First-principles data

r²SCAN+rVV10 predicts that lone niobium adatom on suspended monolayer 1H-WSe₂ with one W and three of its coordinating Se atoms missing, cut from the upper surface (where it lands from above) (remark: this method missed its lab check) has a height above the mid-plane of the sheet of -0.16 Å. r²SCAN+rVV10 on rev-vdW-DF2 geometries gives an ordered monolayer of the alcohol C8H18O (R-OH → RO* + ½ H2, R = octyl) on clean molybdenum (110) surface (remark: not checked against measurements; a small difference, which magnifies errors) a reaction energy per additional molecule as coverage goes from 3.58 to 4.09 nm⁻² (negative if favourable) of -2.3 eV and a reaction energy per additional molecule as coverage goes from 4.09 to 4.77 nm⁻² (negative if favourable) of -2.0 eV.